First-principles data

crystal & case & functional & remark & quadrupole coupling constant C_Q of ¹¹⁵In [MHz] \\
\hline
melt-quenched amorphous InGaZnO$_{4}$ (quench rate 3 K/ps) & In atom (bonded to 6 O; to 5 O without the defect; 2.49 Å from the defect) at an O vacancy (charge +2; the missing O was bonded to 2 In and 2 Ga; nearest metals Ga at 2.0 Å, Ga at 2.3 Å, In at 2.5 Å, In at 2.5 Å and Ga at 3.0 Å) & HSE06 on r2SCAN geometries & such values missed their lab check, which had only other elements; a learned potential made the glass & -231 \\